Calculated properties

compound, symmetry, case, functional, result
PdNa₂H₂, I4/mmm, -, DFT-HSE06, D_calc 3.56 g/cm3; ΔE vs. competing phases -33 meV per atom
Nb₂CuBS₂, R3m, treated as non-magnetic, DFT-PBE, D_calc 5.96 g/cm3; cohesive energy 5.70 eV/atom; N(EF) 0.13 per eV per atom